According to DFT-PBEsol, AgCu2Sn(100) surface (Pmn2_1, orthorhombic) (4.4 Å thin film) has a work function Φ of 4.64 eV.
At the DFT-PBE level, the (101) surface of bct Sn (I4/mmm) (11.0 Å film) shows a work function Φ of 4.06 eV. Measurements on Sn (I41/amd) find a work function of 4.3 eV (clean surface).
At the rev-vdW-DF2 level, a two-dimensional structure of alpha-titanium trichloride (1 ML) shows a work function Φ of 5.36 eV.
According to DFT (r2SCAN), L21 Ni2MnSn(110) surface (4.2 Å thin film) has a work function Φ of 4.48 eV.
At the PBE+D4 level, ordered InP0.5Sb0.5(11-20) surface (R-3m, rhombohedral) (8.0 Å thin film) shows a work function Φ of 4.20 eV.
According to DFT (LDA), CrGeTe2(10-10) surface (P-3m1, trigonal) (14.4 Å thin film) has a work function Φ of 4.55 eV.
According to DFT (r2SCAN), the (010) surface of HfPtSi2 (Pmn21) (22.8 Å film) has a work function Φ of 3.77 eV.
At the DFT-PBEsol level, D019 Fe3Ga(0001) surface (8.2 Å thin film) shows a work function Φ of 4.96 eV.
According to DFT (LDA), CoAl3(11-20) surface (R-3m, rhombohedral) (8.4 Å thin film) (remark: doubtful) has a work function Φ of 4.04 eV.
According to DFT (r2SCAN), Ni3Al2Sb2(010) surface (Cm, monoclinic) (7.9 Å thin film) has a work function Φ of 4.66 eV.
According to DFT (LDA), Al3Zn(111) surface (Pm-3m, cubic) (13.9 Å thin film) has a work function Φ of 4.30 eV.
At the DFT-PBE level, ordered Sn0.4Ge0.6(100) surface (C2/m, monoclinic) (hydrogen-terminated film, 18.7 Å thick) shows a work function Φ of 4.43 eV.